{"compound": "polar orthorhombic (Pca21) HfO₂ with Ca on 3.12% of the cation sites and compensating vacancies on 1.56% of the O sites", "system": "coherent with the (001) plane of the polar phase at +2% biaxial strain, in its own most stable orientation, one SQS supercell (Hf₃₁CaO₆₃)", "method": "LDA", "remark": "not checked against measurements", "total energy difference with respect to the Pca2_1 ferroelectric film [meV per formula unit]": -14.9}